{"compound": "In4Sb3N", "space_group": "P-43m", "method": "rVV10", "ΔH_f [eV atom⁻¹]": 0.13}
{"compound": "Sr2TiSnO6", "space_group": "P4/mmm", "system": "-0.5% uniaxial strain along [100]", "method": "MACE-MPA-0 (machine-learned potential)", "volume per atom [Å3/atom]": 13.0}
{"compound": "Ga2Cu2Se3Te", "space_group": "R3m", "method": "r2SCAN+D3(BJ)", "remark": "doubtful: it includes the strain energy of another functional's geometry", "ΔH_f [eV atom⁻¹]": -0.17}
{"compound": "TiZrBa2O6", "space_group": "Fm-3m", "system": "+3% uniaxial strain along [001], other dimensions held", "method": "HSE06", "calculated lowest direct band-gap energy E_dir [eV]": 3.803}
{"compound": "vacancy-ordered double perovskite TiRb2Cl6", "method": "PBEsol", "ΔH_f [eV atom⁻¹]": -1.88, "experiment": "formation enthalpy = -1767 kJ/mol"}
{"compound": "Al5CuMoW", "space_group": "P4/mmm", "system": "-1.6% biaxial strain in the (001) plane", "method": "PW91", "calculated bandgap [eV]": 0.00}
{"compound": "InAu", "space_group": "R-3m", "method": "r2SCAN+rVV10", "remark": "doubtful: it relaxed to a cell whose proportions differ from the given one's by over 8%", "DOS near E_F (about ±0.2 eV) [states/eV per atom]": 0.340, "average electron speed at the Fermi level [10⁵ m/s]": 13.53}
{"compound": "VScSr3O6", "space_group": "C2/c", "method": "PBE+U", "net spin moment [Bohr magnetons per atom]": 0.18}
{"compound": "SnCrCu2S4", "space_group": "I-42m", "method": "r2SCAN", "net spin moment [Bohr magnetons per atom]": 0.50}
{"compound": "Ta2NbSi6", "space_group": "C222", "system": "at 2.5 GPa", "method": "PBE", "N(E_F) [states/eV per atom]": 0.354}
{"compound": "YNbO4", "space_group": "P2/c", "method": "PBE", "d_min(O–first shell) [angstrom]": 1.867, "maximum first-shell bond length around oxygen [angstrom]": 1.979}
{"compound": "Mo2Zr2C3Si", "space_group": "P6_3mc", "system": "+0.75% uniaxial strain along [1-100]", "method": "r2SCAN", "volume per atom [Å3/atom]": 12.9}
{"compound": "BiZnLiS4", "space_group": "I-4", "system": "at 0.5 GPa", "method": "r2SCAN", "unit-cell parameter a [angstrom]": 5.632, "cell parameter along the c axis [angstrom]": 10.49, "mass density [g/cm3]": 4.086, "average nearest-neighbor distance [angstrom]": 2.358}
{"compound": "Ga2Li2SiGe3O12", "space_group": "P1", "method": "PBE", "calculated lowest direct band-gap energy E_dir [eV]": 3.191}
{"compound": "TiNaRbF6", "space_group": "F-43m", "method": "PET-MAD-S 1.6 (machine-learned potential)", "remark": "without LO-TO splitting", "highest Γ-point phonon frequency [cm-1]": 596}
{"compound": "Ni2NbSc", "space_group": "Pm", "method": "PET-OMat-S (machine-learned potential)", "bulk elastic modulus [GPa]": 139}